DFT results

[r2SCAN+rVV10] ordered Mg0.25Zn0.75Te [I-42m]: rms displacement at 298 K (Mg, c) = 0.130 Å, rms displacement at 298 K (Mg, perpendicular to c) = 0.128 Å, rms displacement at 298 K (Zn, c) = 0.127 Å, rms displacement at 298 K (Zn, perpendicular to c) = 0.127 Å, rms displacement at 298 K (Te, c) = 0.110 Å, rms displacement at 298 K (Te, perpendicular to c) = 0.110 Å
[r2SCAN+U] calcium ferrite (CaFe2O4): rms displacement at 298 K (Ca, a) = 0.072 Å, rms displacement at 298 K (Ca, b) = 0.064 Å, rms displacement at 298 K (Ca, c) = 0.075 Å, rms displacement at 298 K (Fe, a) = 0.065 Å, rms displacement at 298 K (Fe, b) = 0.063 Å, rms displacement at 298 K (Fe, c) = 0.062 Å
[r2SCAN meta-GGA] BaVO3Cl [Pnma]: rms displacement at 298 K (Ba, a) = 0.101 Å, rms displacement at 298 K (Ba, b) = 0.110 Å, rms displacement at 298 K (Ba, c) = 0.103 Å, rms displacement at 298 K (V, a) = 0.089 Å, rms displacement at 298 K (V, b) = 0.069 Å, rms displacement at 298 K (V, c) = 0.090 Å
[r2SCAN meta-GGA] TaBe3 [R-3m]: rms displacement at 298 K (Ta, c) = 0.051 Å, rms displacement at 298 K (Ta, perpendicular to c) = 0.048 Å, rms displacement at 298 K (Be, c) = 0.070 Å, rms displacement at 298 K (Be, perpendicular to c) = 0.074 Å
[r2SCAN+rVV10] Sr2CaBiN [P4/mmm]: rms displacement at 298 K (Sr, c) = 0.110 Å, rms displacement at 298 K (Sr, perpendicular to c) = 0.094 Å, rms displacement at 298 K (Ca, c) = 0.083 Å, rms displacement at 298 K (Ca, perpendicular to c) = 0.129 Å, rms displacement at 298 K (Bi, c) = 0.088 Å, rms displacement at 298 K (Bi, perpendicular to c) = 0.101 Å
[r2SCAN meta-GGA] La3Ga5SiO14 [P3]: rms displacement at 298 K (La, c) = 0.081 Å, rms displacement at 298 K (La, perpendicular to c) = 0.084 Å, rms displacement at 298 K (Ga, c) = 0.076 Å, rms displacement at 298 K (Ga, perpendicular to c) = 0.089 Å, rms displacement at 298 K (Si, c) = 0.068 Å, rms displacement at 298 K (Si, perpendicular to c) = 0.084 Å
[r2SCAN+rVV10] CaY2Se4 [Imma]: rms displacement at 298 K (Ca, a) = 0.094 Å, rms displacement at 298 K (Ca, b) = 0.102 Å, rms displacement at 298 K (Ca, c) = 0.102 Å, rms displacement at 298 K (Y, a) = 0.086 Å, rms displacement at 298 K (Y, b) = 0.097 Å, rms displacement at 298 K (Y, c) = 0.090 Å
[r2SCAN meta-GGA] Sr2Bi2O7 [Imma]: rms displacement at 298 K (O, a) = 0.088 Å, rms displacement at 298 K (O, b) = 0.107 Å, rms displacement at 298 K (O, c) = 0.093 Å
[r2SCAN+rVV10] LiInSe2 [Pna21]: rms displacement at 298 K (Li, a) = 0.161 Å, rms displacement at 298 K (Li, b) = 0.158 Å, rms displacement at 298 K (Li, c) = 0.162 Å, rms displacement at 298 K (In, a) = 0.126 Å, rms displacement at 298 K (In, b) = 0.129 Å, rms displacement at 298 K (In, c) = 0.127 Å
[r2SCAN meta-GGA] BiIn2SbO8 [Cmmm]: rms displacement at 298 K (Bi, a) = 0.054 Å, rms displacement at 298 K (Bi, b) = 0.074 Å, rms displacement at 298 K (Bi, c) = 0.051 Å, rms displacement at 298 K (In, a) = 0.068 Å, rms displacement at 298 K (In, b) = 0.070 Å, rms displacement at 298 K (In, c) = 0.055 Å
[r2SCAN meta-GGA] V2Fe3Ge2 [R3m]: rms displacement at 298 K (V, c) = 0.059 Å, rms displacement at 298 K (V, perpendicular to c) = 0.058 Å, rms displacement at 298 K (Fe, c) = 0.055 Å, rms displacement at 298 K (Fe, perpendicular to c) = 0.054 Å, rms displacement at 298 K (Ge, c) = 0.060 Å, rms displacement at 298 K (Ge, perpendicular to c) = 0.058 Å
[r2SCAN meta-GGA] Sr2Cu(AsO4)2 [C2/m]: rms displacement at 298 K (Sr, a) = 0.091 Å, rms displacement at 298 K (Sr, b) = 0.113 Å, rms displacement at 298 K (Sr, c) = 0.102 Å, rms displacement at 298 K (Cu, a) = 0.083 Å, rms displacement at 298 K (Cu, b) = 0.077 Å, rms displacement at 298 K (Cu, c) = 0.104 Å
[r2SCAN meta-GGA] ordered Cd0.5Zn0.5SiAs2 [I-4]: rms displacement at 298 K (Cd, c) = 0.118 Å, rms displacement at 298 K (Cd, perpendicular to c) = 0.111 Å, rms displacement at 298 K (Zn, c) = 0.112 Å, rms displacement at 298 K (Zn, perpendicular to c) = 0.109 Å, rms displacement at 298 K (Si, c) = 0.085 Å, rms displacement at 298 K (Si, perpendicular to c) = 0.087 Å
[r2SCAN meta-GGA] KNaGdTaO5 [P4/nmm]: rms displacement at 298 K (Ta, c) = 0.067 Å, rms displacement at 298 K (Ta, perpendicular to c) = 0.070 Å, rms displacement at 298 K (O, c) = 0.117 Å, rms displacement at 298 K (O, perpendicular to c) = 0.094 Å
[r2SCAN meta-GGA] CaBiCuS3 [P2_1/m]: rms displacement at 298 K (Cu, a) = 0.145 Å, rms displacement at 298 K (Cu, b) = 0.136 Å, rms displacement at 298 K (Cu, c) = 0.132 Å, rms displacement at 298 K (S, a) = 0.105 Å, rms displacement at 298 K (S, b) = 0.097 Å, rms displacement at 298 K (S, c) = 0.107 Å
[r2SCAN meta-GGA] Ca2GaRhO5 [Cmc2_1]: rms displacement at 298 K (Rh, a) = 0.053 Å, rms displacement at 298 K (Rh, b) = 0.053 Å, rms displacement at 298 K (Rh, c) = 0.065 Å, rms displacement at 298 K (O, a) = 0.078 Å, rms displacement at 298 K (O, b) = 0.072 Å, rms displacement at 298 K (O, c) = 0.083 Å
[r2SCAN+rVV10] ZrRuI6 [P31m]: rms displacement at 298 K (Zr, c) = 0.114 Å, rms displacement at 298 K (Zr, perpendicular to c) = 0.129 Å, rms displacement at 298 K (Ru, c) = 0.112 Å, rms displacement at 298 K (Ru, perpendicular to c) = 0.121 Å, rms displacement at 298 K (I, c) = 0.129 Å, rms displacement at 298 K (I, perpendicular to c) = 0.157 Å
[r2SCAN meta-GGA] HfF4 [P4_2/m]: rms displacement at 298 K (Hf, c) = 0.058 Å, rms displacement at 298 K (Hf, perpendicular to c) = 0.056 Å, rms displacement at 298 K (F, c) = 0.096 Å, rms displacement at 298 K (F, perpendicular to c) = 0.089 Å
[r2SCAN meta-GGA] G-La2Si2O7: rms displacement at 298 K (La, a) = 0.079 Å, rms displacement at 298 K (La, b) = 0.080 Å, rms displacement at 298 K (La, c) = 0.075 Å, rms displacement at 298 K (Si, a) = 0.075 Å, rms displacement at 298 K (Si, b) = 0.075 Å, rms displacement at 298 K (Si, c) = 0.071 Å
[r2SCAN+rVV10] Cs2Ag2TiS4 [P4_2/mcm]: rms displacement at 298 K (S, c) = 0.127 Å, rms displacement at 298 K (S, perpendicular to c) = 0.117 Å
[r2SCAN meta-GGA] Sc3CoC4 [Immm]: rms displacement at 298 K (Sc, a) = 0.059 Å, rms displacement at 298 K (Sc, b) = 0.058 Å, rms displacement at 298 K (Sc, c) = 0.058 Å, rms displacement at 298 K (Co, a) = 0.066 Å, rms displacement at 298 K (Co, b) = 0.054 Å, rms displacement at 298 K (Co, c) = 0.053 Å
[r2SCAN meta-GGA] 10H-ZnS: rms displacement at 298 K (Zn, c) = 0.103 Å, rms displacement at 298 K (Zn, perpendicular to c) = 0.102 Å, rms displacement at 298 K (S, c) = 0.090 Å, rms displacement at 298 K (S, perpendicular to c) = 0.090 Å
[r2SCAN+rVV10] ordered Rb1.5K0.5TlCl3 [C2/m]: rms displacement at 298 K (Tl, a) = 0.185 Å, rms displacement at 298 K (Tl, b) = 0.188 Å, rms displacement at 298 K (Tl, c) = 0.182 Å, rms displacement at 298 K (Cl, a) = 0.188 Å, rms displacement at 298 K (Cl, b) = 0.190 Å, rms displacement at 298 K (Cl, c) = 0.186 Å
[r2SCAN+rVV10] C2H5N3OS [P2_1/c]: rms displacement at 298 K (S, a) = 0.139 Å, rms displacement at 298 K (S, b) = 0.175 Å, rms displacement at 298 K (S, c) = 0.196 Å
[r2SCAN meta-GGA] LaBiAl2O6 [Imm2]: rms displacement at 298 K (La, a) = 0.071 Å, rms displacement at 298 K (La, b) = 0.068 Å, rms displacement at 298 K (La, c) = 0.072 Å, rms displacement at 298 K (Bi, a) = 0.093 Å, rms displacement at 298 K (Bi, b) = 0.067 Å, rms displacement at 298 K (Bi, c) = 0.070 Å
[r2SCAN meta-GGA] brownmillerite Sr2In2O5: rms displacement at 298 K (O, a) = 0.098 Å, rms displacement at 298 K (O, b) = 0.094 Å, rms displacement at 298 K (O, c) = 0.108 Å
[r2SCAN+rVV10] CsSeCN [Pnma]: rms displacement at 298 K (Cs, a) = 0.191 Å, rms displacement at 298 K (Cs, b) = 0.165 Å, rms displacement at 298 K (Cs, c) = 0.183 Å, rms displacement at 298 K (C, a) = 0.176 Å, rms displacement at 298 K (C, b) = 0.161 Å, rms displacement at 298 K (C, c) = 0.167 Å
[r2SCAN meta-GGA] Sr2YRuO6 [P2_1/c]: rms displacement at 298 K (Ru, a) = 0.053 Å, rms displacement at 298 K (Ru, b) = 0.053 Å, rms displacement at 298 K (Ru, c) = 0.054 Å, rms displacement at 298 K (O, a) = 0.088 Å, rms displacement at 298 K (O, b) = 0.091 Å, rms displacement at 298 K (O, c) = 0.090 Å
[r2SCAN+rVV10] Ruddlesden-Popper Ba3Zr2S7 [P4_2/mnm]: rms displacement at 298 K (Ba, c) = 0.106 Å, rms displacement at 298 K (Ba, perpendicular to c) = 0.140 Å, rms displacement at 298 K (Zr, c) = 0.103 Å, rms displacement at 298 K (Zr, perpendicular to c) = 0.085 Å, rms displacement at 298 K (S, c) = 0.133 Å, rms displacement at 298 K (S, perpendicular to c) = 0.135 Å
[r2SCAN meta-GGA] HfZr2C3 [P-3m1]: rms displacement at 298 K (Hf, c) = 0.047 Å, rms displacement at 298 K (Hf, perpendicular to c) = 0.048 Å, rms displacement at 298 K (Zr, c) = 0.048 Å, rms displacement at 298 K (Zr, perpendicular to c) = 0.048 Å, rms displacement at 298 K (C, c) = 0.059 Å, rms displacement at 298 K (C, perpendicular to c) = 0.059 Å
[r2SCAN meta-GGA] AuSiAs [C2]: rms displacement at 298 K (Au, a) = 0.088 Å, rms displacement at 298 K (Au, b) = 0.074 Å, rms displacement at 298 K (Au, c) = 0.070 Å, rms displacement at 298 K (Si, a) = 0.089 Å, rms displacement at 298 K (Si, b) = 0.078 Å, rms displacement at 298 K (Si, c) = 0.074 Å
[r2SCAN meta-GGA] Ba3Ca2Si2N6 [C2/c]: rms displacement at 298 K (Ba, a) = 0.093 Å, rms displacement at 298 K (Ba, b) = 0.090 Å, rms displacement at 298 K (Ba, c) = 0.091 Å, rms displacement at 298 K (Ca, a) = 0.086 Å, rms displacement at 298 K (Ca, b) = 0.089 Å, rms displacement at 298 K (Ca, c) = 0.097 Å